Computed values

Within PET-OMat-S (machine-learned potential), monoclinic ordered Ga0.75Al0.25N (010) (C2/m, #12) (7.5 Å film) is found to have an E_surf of 2.00 J/m2.

monoclinic SrHfRu4Si4 (010) (C2/m, #12) (8.3 Å film) was studied in optB88-vdW (remark: doubtful: it includes the strain energy of another functional's geometry), where its E_surf equals 2.08 J/m2.